Computed values

Compound	Space group	Functional	Remark	Result
tetragonal Li2BeCl4	I-42m	r2SCAN meta-GGA	-	volume per atom 21.7 A^3/atom
monoclinic TlNdP2S7	P2_1/c	HSE06 hybrid DFT	4f levels left out	calculated lowest direct bandgap 3.36 eV; bandgap calculated with spin–orbit coupling (SOC) 3.32 eV; calculated spin-orbit-corrected direct band-gap energy 3.33 eV